| formula | space group | system | functional | result |
|---|---|---|---|---|
| Cd3SrO4 | Pm-3m | - | OFR2 | density of states within about 0.2 eV of the Fermi level 0.141 states/eV per atom |
| BaCuO2 | P4/mmm | - | BLYP | lowest optical phonon at the zone centre (negative if imaginary) 126.6 cm⁻¹ |
| AlGa2AsSb2 | I-4m2 | -3% uniaxial deformation along [110], cell otherwise fixed | mBEEF | density of states within about 0.2 eV of the Fermi level 0.342 states/eV per atom; uniaxial stress, positive in tension -5.546 GPa |
| PdCu4Sb | F-43m | +2.25% shear strain between [001] and [110] | DFT-HSE06 | lowest optical phonon at the zone centre (negative if imaginary) 25.13 cm⁻¹ |